[LAK on r²SCAN geometries] amorphous In-Ga-Zn-O (In:Ga:Zn = 1:4:1), H atom (of a hydroxyl; nearest O at 0.993 and 1.61 Å; its O has Ga at 1.84 Å (which has 5 O), Zn at 1.93 Å (4 O)) at interstitial H (charge +1; as a hydroxyl; nearest metals Zn at 2.5 Å, Ga at 2.5 Å, Ga at 2.6 Å, Zn at 2.6 Å and Ga at 2.7 Å) (remark: such values missed their lab check, which had only other elements; a learned potential made the glass): quadrupole coupling C_Q of ²H = 0.197 MHz, field-gradient asymmetry η = 0.10
[r²SCAN] amorphous In-Ga-Zn-O (In:Ga:Zn = 2:1:2), H atom (of a hydroxyl; nearest O at 0.969 and 2.34 Å; its O has Zn at 1.99 Å (which has 4 O), Ga at 2.05 Å (6 O), Zn at 2.08 Å (5 O)) at interstitial H (charge +1; as a hydroxyl; nearest metals Zn at 2.3 Å, Ga at 2.5 Å, Zn at 2.5 Å, In at 2.7 Å and Ga at 2.9 Å) (remark: such values missed their lab check, which had only other elements; a learned potential made the glass): quadrupole coupling C_Q of ²H = 0.289 MHz, field-gradient asymmetry η = 0.07
[LAK on r²SCAN geometries] amorphous gallium-zinc oxide (2:1 Ga:Zn), H atom (of a hydroxyl; nearest O at 0.968 and 2.49 Å; its O has Ga at 1.89 Å (which has 4 O), Zn at 2.07 Å (4 O)) at interstitial H (charge -1; as a hydroxyl; nearest metals Ga at 2.4 Å, Zn at 2.6 Å, Zn at 2.7 Å, Zn at 3.1 Å and Ga at 3.2 Å) (remark: such values missed their lab check, which had only other elements; a learned potential made the glass; metals trap two of the electrons): quadrupole coupling C_Q of ²H = 0.294 MHz, field-gradient asymmetry η = 0.04
[r²SCAN] amorphous indium-zinc oxide (1:5 In:Zn), H atom (of a hydroxyl; nearest O at 1.026 and 1.50 Å; its O has Zn at 1.96 Å (which has 3 O), Zn at 2.02 Å (4 O), Zn at 2.04 Å (4 O)) at an O vacancy holding two H (charge +2; as one H on metal and a hydroxyl; the missing O was bonded to 4 Zn; nearest metals Zn at 1.7 Å, Zn at 2.0 Å, Zn at 2.2 Å, Zn at 2.6 Å and In at 3.1 Å) (remark: such values missed their lab check, which had only other elements; a learned potential made the glass; includes a lasting rearrangement of the glass): quadrupole coupling C_Q of ²H = 0.139 MHz, field-gradient asymmetry η = 0.09
[r²SCAN] amorphous In-Ga-Zn-O (In:Ga:Zn = 3:2:1), H atom (neighbours Zn at 1.73 Å (which has 4 O), In at 1.99 Å (4 O); nearest O at 2.51 and 2.57 Å) at interstitial H (charge -1; as H on metal; nearest metals Zn at 1.7 Å, In at 2.0 Å, Ga at 3.0 Å, In at 3.3 Å and Zn at 3.4 Å) (remark: such values missed their lab check, which had only other elements; a learned potential made the glass; usually not the lowest form at this charge; includes a lasting rearrangement of the glass): quadrupole coupling C_Q of ²H = 0.063 MHz, field-gradient asymmetry η = 0.04
[r²SCAN] amorphous gallium-zinc oxide (1:2 Ga:Zn), H atom (neighbours Zn at 1.66 Å (which has 3 O), Zn at 1.70 Å (3 O); nearest O at 2.61 and 2.67 Å) at an O vacancy holding one H (charge -1; as H on metal; the missing O was bonded to 4 Zn; nearest metals Zn at 1.7 Å, Zn at 2.0 Å, Zn at 2.3 Å, Zn at 2.7 Å and Zn at 3.3 Å) (remark: such values missed their lab check, which had only other elements; a learned potential made the glass; it may ionize in a larger cell; metals trap two of the electrons, and in HSE06 such forms are almost never as stable as charge +1; includes a lasting rearrangement of the glass): quadrupole coupling C_Q of ²H = 0.067 MHz, field-gradient asymmetry η = 0.29
[r²SCAN] amorphous indium-gallium oxide (2:1 In:Ga), H atom (of a hydroxyl; nearest O at 0.971 and 2.42 Å; its O has In at 2.22 Å (which has 5 O), Ga at 2.22 Å (6 O), In at 2.43 Å (6 O)) at interstitial H (charge +1; as a hydroxyl; nearest metals In at 2.6 Å, Ga at 2.6 Å, In at 2.7 Å, In at 2.8 Å and In at 3.5 Å) (remark: such values missed their lab check, which had only other elements; a learned potential made the glass): quadrupole coupling C_Q of ²H = 0.287 MHz, field-gradient asymmetry η = 0.01